DFT results

| compound | space group | theory | calculated bandgap [eV] |
|---|---|---|---|
| rock-salt CoO | Fm-3m | HSE06 | 3.60 |